Q: What does HSE06 on r2SCAN geometries give for an O atom (neighbours Ga at 1.88 Å (which has 4 O), Zn at 1.97 Å (4 O), In at 2.06 Å (4 O); 2.78 Å from the defect) at an O vacancy (charge +2; the missing O was bonded to 3 In and 1 Ga; nearest metals Ga at 2.1 Å, In at 2.3 Å, In at 2.4 Å, In at 2.5 Å and Zn at 3.1 Å) in InGaZnO4 with an amorphous structure (remark: such values missed their lab check; a learned potential made the glass; includes a lasting rearrangement of the glass; the sign means little, as η is near 1)?
A: The quadrupole coupling C_Q of ¹⁷O is -4.11 MHz and the field-gradient asymmetry η is 0.89.